First-principles data

| crystal | space group | functional | magnetic moment [μB/atom] |
|---|---|---|---|
| TaCrB2 | Amm2 | r2SCAN | 0.0 |
| Cl₆K₂Pu | C2/m, monoclinic | r²SCAN+U | 0.4 |
| CoO₁₂P₄ | C2/c, monoclinic | r²SCAN+U | 0.0 |
| NbFe | R-3m | r2SCAN | 0.0 |
| Ca2Sc3Sb4 | P21/c | r²SCAN+rVV10 | 0.1 |
| AuInTi₂ | P4/mmm, tetragonal | r2SCAN | 0.0 |
| CaCrNbO₆Sr | Pc, monoclinic | r²SCAN+U | 0.0 |
| MnS₄Ta | Pmn2₁, orthorhombic | r²SCAN+rVV10 | 0.5 |
| Pu3ICl7 | P3m1 | r²SCAN+rVV10 | 1.5 |
| La8RuAg2C | P-1 | r2SCAN | 0.1 |
| SrAgCrTe3 | P21/m | r²SCAN+rVV10 | 0.0 |
| F₆Na₃Pb | R3, rhombohedral | r2SCAN | 0.0 |
| Cs₂MnNiS₄ | Fddd, orthorhombic | r²SCAN+rVV10 | 0.0 |
| CrMnP₂Yb | I-4m2, tetragonal | r2SCAN | 0.2 |
| Tl2BaPaCl8 | Pmmm | r²SCAN+rVV10 | 0.0 |
| AgK₂Se₆U₂ | C2/m, monoclinic | r²SCAN+rVV10 | 0.3 |